Simulation summary

r2SCAN run on CaInGa (P6₃mc) finished: α_sol (flat surface) = 41 %, plasmonic figure of merit −ε′/ε″ at 300 nm = 0.76, optical reflectivity at a wavelength of 300 nm = 59 %, T_vis (daylight, 10 nm thick film) = 9 %